Relaxed structures from a DFT study of the gas-phase abstraction Al(C2H5)3 + F → Al(C2H4)(C2H5)2 + HF

They can include metastable forms and fragments. Learned potentials proposed many of the starting structures.

The reactants' complex (1 Al, 6 C, 1 F and 15 H atoms, doublet), relaxed in ωB97X-D3(BJ):
23
pbc="F F F"
Al -0.451 0.573 0.641
C 1.249 0.456 1.61
H 0.989 0.458 2.687
H 1.71 -0.533 1.433
C 2.258 1.577 1.325
H 3.161 1.507 1.956
H 1.815 2.572 1.496
H 2.603 1.558 0.277
C 0.407 0.348 -1.574
H 0.98 -0.571 -1.4
H 0.952 1.289 -1.428
C -0.768 0.33 -2.489
H -1.439 1.181 -2.298
H -0.421 0.419 -3.538
H -1.338 -0.607 -2.41
C -1.755 -0.89 0.604
H -2.264 -0.876 1.588
H -2.55 -0.677 -0.132
C -1.148 -2.28 0.363
H -1.894 -3.09 0.432
H -0.687 -2.357 -0.637
H -0.354 -2.51 1.094
F -1.056 2.122 0.397
